- Ag2 Ba1 Ge6 Sr1 [Amm2]: r2SCAN meta-GGA average DOS within approximately ±0.4 eV of the Fermi level 0.268 states/eV per atom, maximum phonon frequency at Γ (simulation cell) 207.2 cm⁻¹, mixing enthalpy with respect to I4mm SrAgGe3 and I4mm BaAgGe3 1.762 meV per atom
- Al4 Cu4 Mo3 V1 [I4mm], at p = 4 GPa: DFT-LDA average DOS within approximately ±0.4 eV of the Fermi level 0.488 states/eV per atom